DFT results

tetragonal Ba<sub>2</sub>Sc<sub>8</sub>Ir<sub>5</sub>Cu<sub>3</sub> (space group I4/mmm, #139)
functional: r²SCAN
formation energy: -0.7 eV/atom

orthorhombic TiTcSi (space group Pnma, #62)
functional: r²SCAN
formation energy: -0.7 eV/atom

β-Zn(OH)Cl
functional: r2SCAN+rVV10
formation energy: -1.4 eV/atom

Hf2Ir2SnTe (space group P-4m2)
functional: r2SCAN+rVV10
formation energy: -0.9 eV/atom

tetragonal Ta<sub>10</sub>NbPd (space group P4/mmm, #123)
functional: PBEsol
formation energy: -0.1 eV/atom

orthorhombic MgSiN2 (space group Pna21)
functional: r2SCAN+rVV10
formation energy: -1.4 eV/atom

SrO (space group Pm-3m)
functional: r²SCAN
formation energy: -2.6 eV/atom
experimental value: SrO (Fm-3m): formation enthalpy = -592 kJ/mol (298 K)

hexagonal KSc<sub>12</sub>Te<sub>15</sub> (space group P-62m, #189)
functional: r2SCAN+rVV10
formation energy: -1.4 eV/atom